DFT results

Crystal  Symmetry  Case  Functional  Remark  Result
BrCl₄ITeTl₂  I4, no. 79  -  HSE  -  formation enthalpy -0.75 eV/atom
CsPb2F5  I4/mmm  -  SevenNet-l3i5 (machine-learned potential)  -  lowest optical phonon frequency at Γ (imaginary shown as negative) 42.20 cm^-1
Hf2Co2In  -  (100) film, about 7 Å thick (on the ordered crystal's own axes)  HSEsol  -  calculated band-gap energy 0.00 eV
Hf₂S₅Se₃Sn₂  Pm, no. 6  As_S center (site 2 of 5), 1 of 10 replaced  r2SCAN+D3(BJ)  -  cell parameter a 6.408 Å; cell length b 3.704 Å; lattice constant c 12.09 Å; average distance from the impurity site to the 3 nearest atoms 2.661 Å; volume change per atom -0.813 %
CdSeSn₅Te₅  Cm, no. 8  -  HSE  doubtful: so small a gap may close between the k-points  calculated band-gap energy 0.08 eV
KO₆RuTe  P312, no. 149  (11-20) surface plane, 7.8 Å thin film  SevenNet-0 (machine-learned potential)  not the ground state  E_surf 0.51 J/m^2
Sb2S2Te  R-3m  -  PET-OMat-S+D3(BJ) (machine-learned potential)  -  formation enthalpy -0.21 eV/atom
Sc4C2SbTe  P-6m2  neutral Te vacancy, 32-atom cell  MS2  -  density of electronic states g(E) within roughly 0.4 eV on either side of the Fermi level 0.385 states/eV per atom
cubic double perovskite Ba₂MoO₆Y  -  (110) surface plane, 8.8 Å thin film  BEEF-vdW  doubtful: it includes the strain energy of another functional's geometry  E_surf 1.24 J/m^2
In₂ZnZr₃  P4/mmm, no. 123  -  r²SCAN  -  cell volume per atom 20.7 Å^3/atom
F₆Mn₂Sr  P-31m, no. 162  (10-11) surface plane, 14.0 Å thin film  optB88-vdW  doubtful: it includes the strain energy of another functional's geometry  E_surf 0.66 J/m^2
LaRhSn₂  Cmcm, no. 63  (001) surface plane, 4.6 Å thin film  HSE  doubtful: it includes the strain energy of another functional's geometry  E_surf 1.03 J/m^2
YNi2SiP  I4mm  -  MACE-MPA-0 (machine-learned potential)  -  incompressibility 130 GPa
Hf2ZrTi2S10  C2/m  -  rev-vdW-DF2  -  cell volume per atom 20.8 Å^3/atom
Ag₂F₅Pd  P-1, no. 2  Vac_F⁰ center (site 3 of 3), 32 atoms per supercell  r2SCAN+D3(BJ)-ATM  -  calculated energy gap between occupied and unoccupied states 0.384 eV
Ir2Zn2B  P4/mbm  -  r2SCAN+SOC  -  density of electronic states g(E) within roughly 0.2 eV on either side of the Fermi level 0.381 states/eV per atom
Ag8P  I4/mmm  neutral Ag vacancy (next to 11 Ag and 1 P), 27-atom cell  r²SCAN  -  average outward relaxation of the first-neighbor shell around the defect -0.054 Å; displacement d_max of the most displaced host atom 0.235 Å
YCuBC  P4/nmm  (100) surface, 7.1 Å film  DFT-LDA  -  density of electronic states g(E) within roughly 0.2 eV on either side of the Fermi level 0.412 states/eV per atom
NNi₂Si₂Sr  I4/mmm, no. 139  (100) surface plane, 3.8 Å thin film  HSE  -  calculated band-gap energy 0.00 eV
AuBa₃  R-3m, no. 166  (11-20) surface plane, 13.8 Å thin film  HSE  -  vacuum work function 2.35 eV
B₃Co₆GeHf₃Si₂  Fmm2, no. 42  -  PET-OMat-S (machine-learned potential)  -  cell volume per atom 11.9 Å^3/atom
SeTeW  Pmmn, no. 59  Bi_Se center, 1 of 8 replaced  SCAN+rVV10  doubtful: it includes the strain energy of another functional's geometry  energy of substitution 2.33 eV
CrF₆Li₂  P4₂/mnm, no. 136  -  M05  -  calculated energy gap between occupied and unoccupied states 2.889 eV; maximum local spin moment 2.043 Bohr magnetons
As₂Hf₄PSb  P-6m2, no. 187  Sn_Sb center, 1 of 4 replaced  r2SCAN+D3(BJ)+SOC  doubtful: it includes the strain energy of another functional's geometry  energy of substitution 0.74 eV